First-principles data

r2SCAN run on rock salt ZrC (Fm-3m), uniaxially strained by +1% along [111] finished: electronic density of states near the Fermi level (within about 0.2 eV) = 0.133 states/eV per atom, energy relative to the unstrained structure = 1.644 meV per atom, σ_uniaxial (tensile > 0) = 4.041 GPa
r2SCAN run on Ba3 Hf4 O12 Sr1 (Amm2), +3.6% biaxial (001) strain at constant perpendicular cell length (remark: doubtful; without LO-TO splitting) finished: ω_max(Γ) = 760 cm-1